Calculated properties

| Crystal | Case | Method | Remark | Zr 3d5/2 BE shift from the substrate signal [eV] | Zr 3d5/2 initial-state shift vs. the substrate line [eV] | Final-state (screening) contribution to the Zr 3d5/2 binding energy shift from the substrate line [eV] |
|---|---|---|---|---|---|---|
| hydroxylated monoclinic ZrO2(-111), with 4.5 bridging OH per nm² | Zr atom (in C9H17N2Zr; bonded to 2 N and 5 C, and to 2 O of the surface) of the adsorbed product of the step O-H* + ZrCp(NMe2)3 → O-Zr(C5H5)(NMe2)2* + HNMe2, coverage 0.75 per nm² | r²SCAN ΔSCF on r²SCAN+rVV10 geometries | its lab check passed, but had no case like this; the product may have lower forms; less sure for a transition metal in a compound | -0.43 | -0.23 | -0.20 |